First-principles data

tetragonal Fe2CuLiTe4 (space group I-42m) | r2SCAN | crystal density: 5.34 g/cm³ | energy relative to the most stable decomposition products: 57 meV atom⁻¹ | crystal binding energy relative to isolated atoms: 3.27 eV atom⁻¹
rhombohedral Cd2Na3Cl7 (space group R-3m) | DD-r2SCANH with spin-orbit coupling | difference between the lowest direct and fundamental band gaps (E_dir − E_g) in DD-r2SCANH: 0.14 eV